Computed values

PBE0-D3(BJ)//ωB97X-D3(BJ) predicts that the reactant complex of the gas-phase ligand exchange Ti(N(CH3)2)3Cp + AlH3 → TiH(N(CH3)2)2Cp + AlH2(N(CH3)2) (singlet) (remark: not checked against measurements) has a relative enthalpy ΔH at 298 K (isolated reactants taken as zero) of -123.9 kJ mol⁻¹.